Calculated properties

formula, symmetry, functional, remark, "E_mix (ref. Cs2Li2SiO4 and Cs2Na2SiO4, both P-1) [meV atom⁻¹]"
Cs4Na3LiSi2O8, P1, DFT-PBE, doubtful: the cell and its end members may not have kept one structure, 7.515